DFT results

OH⁻ + Ru(OH)3 fragmentation channel in DEA to gaseous Ru(OH)4 by ωB97M-V//ωB97X-D3(BJ) (remark: not checked against measurements) -> minimum energy thermochemically required for the reaction at 0 K 1.09 eV
gas-phase ion-pair formation e⁻ + Te(vinyl)2 → Te(vinyl)⁻ + C2H3⁺ + e⁻ by PBE0-D3(BJ)//ωB97X-D3(BJ) (remark: not checked against measurements) -> minimum energy thermochemically required for the reaction at 0 K 9.39 eV
thermal NiSi2 ALD on Si-terminated NiSi2(111) with the β-diketonate precursor Ni(acac)2 pulsed before the co-reactant SiH2I2, doses: 10 Pa for 2 s then 100 Pa for 10 s, with 5 s purges, acac: acetylacetonate by a mean-field microkinetic model on rev-vdW-DF2 (worse than guessing on published processes) (remark: this model missed its lab check; the model has no sink for the precursor's carbon, so any that stays limits growth; saturation is unsure, as dense layers rebuild the surface; no growth of NiSi2, with solid SiO2 favoured; that may be false, as this functional puts deposition too far uphill; not yet steady) -> net Ni loading per cycle at T = 100 °C 0.0054 atoms/nm², net Si loading per cycle at T = 100 °C 0.00 atoms/nm², net Ni loading per cycle at T = 200 °C 0.00 atoms/nm², net Si loading per cycle at T = 200 °C 0.00 atoms/nm²
amorphous In-Zn oxide (In:Zn = 5:1), O atom (bonded to 2 In and 2 Zn; 3.21 Å from the defect) at interstitial H (charge -1; as a hydroxyl; nearest metals Zn at 2.5 Å, In at 2.6 Å, In at 2.8 Å, In at 2.9 Å and In at 2.9 Å) by r2SCAN (remark: such values missed their lab check; a learned potential made the glass; it may ionize in a larger cell; metals trap two of the electrons, and in HSE06 such forms are almost never as stable as charge +1; includes a lasting rearrangement of the glass) -> C_Q(¹⁷O) 2.24 MHz, electric-field-gradient (EFG) asymmetry η 0.64
InGaZnO4 in the amorphous state, O atom (bonded to 1 In, 1 Ga and 2 Zn at 1.88 to 2.35 Å), defect-free quenched configuration #7 by HSE06 on r2SCAN geometries (remark: such values missed their lab check; a learned potential made the glass) -> C_Q(¹⁷O) 1.64 MHz
corundum (Al2O3), indium at the aluminum position (In_Al), charge -1, spin 1/2, about C3 symmetry, nucleus: O with 4 Al at 1.86 to 1.99 Å, 3.12 Å from the atom with the most spin, mean of 3 alike by r2SCAN on HSE06 geometries (remark: this charge is never the stable one; in a test radical the isotropic part was over 25% off the all-electron value) -> isotropic part of the ¹⁷O hyperfine tensor -30.1 MHz, A_dip(¹⁷O) (A∥ = A_iso + 2A_dip) -2.09 MHz
Co_3/1T-HfS2 (monolayer), most stable configuration found, no reaction with the surface by r2SCAN+rVV10 (remark: this method missed its lab check; rests on an intact structure that is metastable against reacting with the surface; the reference is hcp Co, though this method puts fcc lower) -> energy per atom above the bulk-metal reference 1.50 eV
w-AlN, germanium at the nitrogen position (Ge_N), minimum-energy configuration at every charge state by r2SCAN (remark: not checked against measurements) -> relaxation volume ΔV_rel of the +1 charge state, Fermi energy at the valence band edge 17.3 Å3, ΔV_rel (q = +1, EF = EC) 24.0 Å3, change in formation energy per unit tensile biaxial strain in the (001) plane for charge state +1 with the Fermi level at the valence band maximum -292 meV/%, strain sensitivity of the defect formation energy under [100] uniaxial tensile stress, signed minimum over orientations (q = +1, Fermi level at VBM) -128 meV/%, upper limit over orientations of the formation energy vs. tensile strain slope, uniaxial stress along [100], charge +1, Fermi energy at the valence band edge -57 meV/%